We ran PET-OMat-S (machine-learned potential) on C₄CrMoW₂ in Pmm2 (Pmm2 order with 22% unlike pairs) and found that its energy per atom referenced to the Pmm2-ordered phase with 44% unlike pairs is 0.099 meV per atom.